DFT results

With an index that was given by hand, we obtain for Hf3CuSi3 [C2/m] (gap: HSE06, wavelength: 365, period: 100, width: 30, height: 150) (remark: with an index that was given by hand) a polarization extinction ratio (PER) of the wire grid at 365 nm of 29.0 dB, a Re(ñ) of the film at 365 nm of 2.27 and a film extinction coefficient at 365 nm of 2.86.
With r2SCAN meta-GGA, we obtain for Bi6ZrO12 [R-3] (remark: the magnetic order is undecided) a highest magnetic moment on any atom of 0.15 μB, a net magnetization of 0.08 T, a magnitude of the spin polarization at the Fermi level of 64 % and a magnetic energy difference ΔE = E_other − E_FM (lowest-energy other order) of 4 meV per magnetic atom.
Calculations on KCa2LaF8 [P4/mmm] with r2SCAN meta-GGA yield a magnetic moment of 0.00 μ_B/atom.
Calculations on Mg4HgSe5 [R3m] with Boltzmann equation in the hybrid HSE06 yield a relative coherence contribution to the lattice thermal conductivity at 300 K (BTE, HSE06) of 2.00 %, a lattice thermal conductivity anisotropy ratio κ_max/κ_min at 300 K (BTE, HSE06) of 3.89, a lowest principal lattice thermal conductivity (LTC) at 300 K from an HSE06 phonon BTE calculation of 1.66 W/(m·K), a HSE06-BTE average phonon linewidth normalized by frequency at 300 K of 2.01 %, an average lattice thermal conductivity at 300 K from the Boltzmann transport equation (HSE06) of 4.87 W/(m·K) and a directionally averaged HSE06 κ_L at 300 K with 20 nm grains of 1.97 W/(m·K).
Calculations on KLiTe [P4/nmm] with r2SCAN meta-GGA yield a shear modulus G of 13 GPa and a Young's modulus (Y) of 32 GPa.
Experimentally, MgSiO3 (enstatite, Pbca) has a band gap of 8.8 eV (300 K, normal-incidence specular reflectance). With HSE06 hybrid DFT, we obtain for MgSiO3 ilmenite a calculated E_g^dir of 8.25 eV.
Calculations on Ca3Al2As4 [C2/c] with Boltzmann equation in r²SCAN yield an off-diagonal share of the lattice thermal conductivity at 300 K from r2SCAN Boltzmann transport of 12.07 %, a ratio of maximum to minimum directional lattice thermal conductivity at 300 K from the Boltzmann transport equation with the r2SCAN functional of 1.42, a r2SCAN BTE phonon thermal conductivity κ_ph in the direction of poorest heat conduction at 300 K of 1.62 W/(m·K), an average phonon broadening relative to mode frequency at 300 K from the BTE with the r2SCAN functional of 1.83 %, a r2SCAN BTE lattice thermal conductivity at 300 K, averaged over x, y and z of 2.07 W/(m·K) and a r2SCAN orientationally averaged lattice thermal conductivity κ_lat for 20 nm grains at 300 K of 1.16 W/(m·K).
With r²SCAN+rVV10, we obtain for InSb3Se6 [P21/m] a crystal density of 5.67 g/cm^3, an energy relative to competing phases of 32 meV per atom and an E_coh of 3.08 eV per atom.
With r²SCAN+U, we obtain for MnV(P2O7)2 [P1] (remark: the magnetic order is undecided) a magnetic moment of 0.20 μ_B/atom.
Calculations on AlICl2 [C2/m] with HSE06 hybrid DFT yield a calculated E_g^dir of 4.98 eV.
With HSE06 hybrid DFT, we obtain for Ba3ZnO4 [Pnma] a calculated E_g^dir of 4.36 eV, a calculated E_g^SOC of 4.36 eV, a crystal density of 6.27 g/cm^3 and an energy relative to competing phases of 96 meV per atom.
Calculations on Mn5Sn7 [I4mm] with r²SCAN+DMFT at 600 K with a fixed double counting, paramagnetic, with an assumed rate for phonons yield a paramagnetic-state electrical resistivity at 600 K from dynamical mean-field theory of 186 uOhm cm and a Seebeck coefficient S of the paramagnetic phase at T = 600 K from DMFT of 13 μV K⁻¹.